Computed values

[r2SCAN + T-matrix and Boltzmann transport] alpha-Al2O3 (R-3c), substitutional F on the O site (FO), 1E20 defects/cm3 of charge -1, F shifted off its lattice site (interstitial-like, adjacent vacancy), no phonon scattering by carriers, direction-averaged (remark: this method missed its lab check on dopants that give free carriers; the defect's scattering is probably a little low): lattice thermal conductivity at 300 K with defect scattering from force-constant changes only = 26.4 W/(m·K)
[HSE06 (partly with r2SCAN force constants) + T-matrix and Boltzmann transport] cassiterite (SnO2), substitutional Ta on the Sn site (TaSn), q = +1, defect density 1×10²⁰ cm⁻³, without phonon-carrier scattering, orientational average (remark: the same calculation in r2SCAN missed its lab check on dopants that give free carriers; the defect's scattering is probably a little low): lattice thermal conductivity at 300 K with defect scattering from force-constant changes only = 42.2 W/(m·K)